AgCNS [Pnnm, orthorhombic], Se atom occupying a N lattice site, 12.5% Se by MS-B86bl → total magnetization of the cell 1 μB, maximum spin magnetic moment on a single atom 0.344 μB
IrSc5Zn4 [P4/mmm, tetragonal] by MACE-MPA-0 (machine-learned potential) (remark: without LO-TO splitting) → highest optical phonon frequency at Γ 220 cm-1
BaPdP [P-6m2], (11-20) surface, 6.2 Å film by r2SCAN+SOC → DOS near E_F (about ±0.2 eV) 0.879 states/eV per atom
rutile CrO2 [P42/mnm], (100) surface, 6.6 Å film by vdW-DF-cx → calculated band gap 0.00 eV